Sr3BN3 (space group P4/mmm) | r2SCAN with spin–orbit coupling (remark: The undoped crystal's own electrons and holes change the coefficient by 10 μV/K or more up to 10¹⁸ per cm³ at 900 K, and the second set's often at heavier doping and lower temperature too. Those values hang on the gap, and on giving electrons and holes the same relaxation time. r2SCAN usually makes a gap too narrow. HSE06 gives these bands a gap of 1.30 eV) | undoped carriers of each sign (600 K) 1.3e+16 per cm³ | undoped carriers of each sign (900 K) 3.9e+17 per cm³
HgCu2GeTe2Se2 (space group C2, monoclinic) | r2SCAN with spin–orbit coupling (remark: The undoped crystal's own electrons and holes change the coefficient by 10 μV/K or more up to 10¹⁹ per cm³ at 300 K, up to 10²⁰ at 600 K and up to 10²⁰ at 900 K, and the second set's often at heavier doping and lower temperature too. Those values, of which some even have their sign reversed, hang on the overlap, and on giving electrons and holes the same relaxation time. r2SCAN can close a real gap. HSE06 gives these bands a gap of 0.34 eV) | undoped carriers of each sign (300 K) 7.2e+18 per cm³ | undoped carriers of each sign (600 K) 2.1e+19 per cm³ | undoped carriers of each sign (900 K) 4.6e+19 per cm³
marcasite iron disulfide | r2SCAN with spin–orbit coupling (remark: The undoped crystal's own electrons and holes change the coefficient by 10 μV/K or more up to 10¹⁸ per cm³ at 900 K, and the second set's often at heavier doping and lower temperature too. Those values hang on the gap, and on giving electrons and holes the same relaxation time. r2SCAN usually makes a gap too narrow. HSE06 gives these bands a gap of 2.24 eV) | undoped carriers of each sign (600 K) 1.4e+15 per cm³ | undoped carriers of each sign (900 K) 2.6e+17 per cm³
InMg2AgSe4 (space group Cm, monoclinic) | r2SCAN with spin–orbit coupling (remark: The undoped crystal's own electrons and holes change the coefficient by 10 μV/K or more up to 10¹⁸ per cm³ at 600 K and up to 10¹⁹ at 900 K, and the second set's often at heavier doping and lower temperature too. Those values, of which some even have their sign reversed, hang on the gap, and on giving electrons and holes the same relaxation time. r2SCAN usually makes a gap too narrow. HSE06 gives these bands a gap of 1.15 eV) | undoped carriers of each sign (600 K) 9e+16 per cm³ | undoped carriers of each sign (900 K) 1.2e+18 per cm³
Pb6S5 (space group C2/m, monoclinic) | r2SCAN with spin–orbit coupling (remark: The undoped crystal's own electrons and holes change the coefficient by 10 μV/K or more up to 10²⁰ per cm³ at 300 K, up to 10²⁰ at 600 K and up to 10²¹ at 900 K, and the second set's often at heavier doping and lower temperature too. Those values, of which some even have their sign reversed, hang on the overlap, and on giving electrons and holes the same relaxation time. r2SCAN can close a real gap. HSE06 gives these bands no gap) | undoped carriers of each sign (300 K) 1.6e+20 per cm³ | undoped carriers of each sign (600 K) 2.4e+20 per cm³ | undoped carriers of each sign (900 K) 3.6e+20 per cm³
CdI2-type zirconium diselenide | HSE06 with spin–orbit coupling | undoped carriers of each sign (600 K) 4e+16 per cm³ | undoped carriers of each sign (900 K) 1.1e+18 per cm³
kesterite silver zinc tin sulfide | r2SCAN with spin–orbit coupling (remark: The undoped crystal's own electrons and holes change the coefficient by 10 μV/K or more up to 10¹⁸ per cm³ at 900 K, and the second set's often at heavier doping and lower temperature too. Those values hang on the gap, and on giving electrons and holes the same relaxation time. r2SCAN usually makes a gap too narrow. HSE06 gives these bands a gap of 1.63 eV) | undoped carriers of each sign (600 K) 2.5e+15 per cm³ | undoped carriers of each sign (900 K) 1.2e+17 per cm³
strontium trisulfide (SrS3) (space group Aea2, orthorhombic) | r2SCAN with spin–orbit coupling | undoped carriers of each sign (900 K) 5.2e+16 per cm³
ZrCuCsSe3 (space group Cmcm, orthorhombic) | HSE06 with spin–orbit coupling | undoped carriers of each sign (600 K) 9.7e+15 per cm³ | undoped carriers of each sign (900 K) 3.9e+17 per cm³
KMgSb (space group P4/nmm) | r2SCAN with spin–orbit coupling | undoped carriers of each sign (900 K) 4.3e+15 per cm³
InSe2 (space group C2/m, monoclinic) | r2SCAN with spin–orbit coupling (remark: The undoped crystal's own electrons and holes change the coefficient by 10 μV/K or more up to 10¹⁸ per cm³ at 600 K and up to 10¹⁹ at 900 K, and the second set's often at heavier doping and lower temperature too. Those values, of which some even have their sign reversed, hang on the gap, and on giving electrons and holes the same relaxation time. r2SCAN usually makes a gap too narrow. HSE06 gives these bands a gap of 0.87 eV) | undoped carriers of each sign (300 K) 4.5e+14 per cm³ | undoped carriers of each sign (600 K) 2.2e+17 per cm³ | undoped carriers of each sign (900 K) 2.8e+18 per cm³
SnHg2SiP4 (space group I-4, tetragonal) | r2SCAN with spin–orbit coupling (remark: The undoped crystal's own electrons and holes change the coefficient by 10 μV/K or more up to 10¹⁸ per cm³ at 900 K, and the second set's often at heavier doping and lower temperature too. Those values hang on the gap, and on giving electrons and holes the same relaxation time. r2SCAN usually makes a gap too narrow. HSE06 gives these bands a gap of 1.17 eV) | undoped carriers of each sign (600 K) 7.1e+15 per cm³ | undoped carriers of each sign (900 K) 2.1e+17 per cm³
ScCuSb2S5 (space group Cmc21, orthorhombic) | r2SCAN with spin–orbit coupling (remark: The undoped crystal's own electrons and holes change the coefficient by 10 μV/K or more up to 10¹⁸ per cm³ at 900 K, and the second set's often at heavier doping and lower temperature too. Those values hang on the gap, and on giving electrons and holes the same relaxation time. r2SCAN usually makes a gap too narrow. HSE06 gives these bands a gap of 1.53 eV) | undoped carriers of each sign (600 K) 6.1e+15 per cm³ | undoped carriers of each sign (900 K) 3e+17 per cm³
PtCoCuS4 (space group Imma, orthorhombic) | r2SCAN with spin–orbit coupling (remark: The undoped crystal's own electrons and holes change the coefficient by 10 μV/K or more up to 10¹⁹ per cm³ at 600 K and up to 10²⁰ at 900 K, and the second set's often at heavier doping and lower temperature too. Those values, of which some even have their sign reversed, hang on the gap, and on giving electrons and holes the same relaxation time. r2SCAN usually makes a gap too narrow. HSE06 gives these bands a gap of 1.16 eV) | undoped carriers of each sign (600 K) 5.5e+17 per cm³ | undoped carriers of each sign (900 K) 1e+19 per cm³
rhenium nitride tetrachloride (ReNCl4) (space group I4, tetragonal) | r2SCAN with spin–orbit coupling (remark: The undoped crystal's own electrons and holes change the coefficient by 10 μV/K or more up to 10¹⁹ per cm³ at 900 K, and the second set's often at heavier doping and lower temperature too. Those values hang on the gap, and on giving electrons and holes the same relaxation time. r2SCAN usually makes a gap too narrow. HSE06 gives these bands a gap of 1.87 eV) | undoped carriers of each sign (600 K) 9.9e+15 per cm³ | undoped carriers of each sign (900 K) 8.9e+17 per cm³
CuPtGaO4 (space group Imma) | HSE06 with spin–orbit coupling | undoped carriers of each sign (900 K) 4.5e+16 per cm³